First-principles data

We ran HISS + one-dimensional multiphonon theory with HSE06 coupling on Zr on Hf's site in monoclinic HfO2 (space group P21/c) (net spin 0 μB at charge 0 and 1 μB at charge -1) (remark: near or past the s-wave limit, so it only shows fast capture; such values missed their lab check badly, and real capture can be far faster) and found that its direct nonradiative multiphonon electron capture cross section at T = 300 K, initial charge state 0 is 3.6e-15 cm².